{"formula": "Pt₃Y₂Zn", "sg": "R3̄m", "xc": "PET-OMat-S (machine-learned potential)", "lowest zone-center optical phonon frequency (negative if imaginary) [cm⁻¹]": 43.32}
{"formula": "Ru₂SiV", "sg": "Fm3̄m", "case": "at 2.5 GPa", "xc": "HSE06", "remark": "not the ground state", "lowest zone-center optical phonon frequency (negative if imaginary) [cm⁻¹]": 246.6}
{"formula": "Mg3TiRh4", "sg": "P4/mmm", "xc": "HSE06", "lowest zone-center optical phonon frequency (negative if imaginary) [cm⁻¹]": 135.0}
{"formula": "Cd₃S₃TeZn", "sg": "P3m1", "case": "-1.5% biaxial strain in the (0001) plane", "xc": "BEEF-vdW", "lowest zone-center optical phonon frequency (negative if imaginary) [cm⁻¹]": 24.33}
{"formula": "Cd3Zn3S2Se4", "sg": "P3m1", "case": "+0.8% uniaxial strain along [1-100]", "xc": "r2SCAN", "lowest zone-center optical phonon frequency (negative if imaginary) [cm⁻¹]": 24.43}
{"formula": "B₂Li₂SSeTe₂", "sg": "C2", "xc": "PET-MAD-S 1.6 (machine-learned potential)", "lowest zone-center optical phonon frequency (negative if imaginary) [cm⁻¹]": 85.31}
{"formula": "strontium hafnate (SrHfO₃)", "sg": "R3̄", "case": "+2% biaxial strain in the (0001) plane", "xc": "PBEsol", "lowest zone-center optical phonon frequency (negative if imaginary) [cm⁻¹]": 112.0, "direction-averaged optical dielectric constant": 3.957, "mean long-wavelength refractive index": 1.989, "refractive index difference ne − no": -0.120}
{"formula": "cobalt monoboride (CoB)", "sg": "Pnma", "case": "-0.8% biaxial strain in the (001) plane", "xc": "HISS", "lowest zone-center optical phonon frequency (negative if imaginary) [cm⁻¹]": 206.0}
{"formula": "antiperovskite Cr₃NPt", "xc": "PBEsol", "remark": "not the ground state; doubtful", "lowest zone-center optical phonon frequency (negative if imaginary) [cm⁻¹]": -105.7}
{"formula": "Pd3Ag", "sg": "Pm-3m", "case": "-2.25% biaxial strain in the (001) plane, other dimensions held", "xc": "MACE-MPA-0 (machine-learned potential)", "lowest zone-center optical phonon frequency (negative if imaginary) [cm⁻¹]": 132.9}
{"formula": "cadmium diphosphide (CdP₂)", "sg": "Pna2₁", "xc": "PBEsol", "lowest zone-center optical phonon frequency (negative if imaginary) [cm⁻¹]": 56.19}
{"formula": "Ga₂ScZn", "sg": "R3̄m", "xc": "PBEsol", "lowest zone-center optical phonon frequency (negative if imaginary) [cm⁻¹]": 87.41}
{"formula": "Ni3S", "sg": "Cmcm", "case": "+4.5% biaxial strain in the (001) plane", "xc": "r2SCAN", "lowest zone-center optical phonon frequency (negative if imaginary) [cm⁻¹]": 82.63}
{"formula": "Cd₃MgSe₃Te", "sg": "P3m1", "xc": "MACE-MPA-0 (machine-learned potential)", "lowest zone-center optical phonon frequency (negative if imaginary) [cm⁻¹]": 27.88}
{"formula": "F₆K₂S", "sg": "Fm3̄m", "xc": "PET-MAD-S 1.6 (machine-learned potential)", "lowest zone-center optical phonon frequency (negative if imaginary) [cm⁻¹]": 72.20}
{"formula": "BaMgAg", "sg": "P4/nmm", "xc": "HISS", "lowest zone-center optical phonon frequency (negative if imaginary) [cm⁻¹]": 52.71}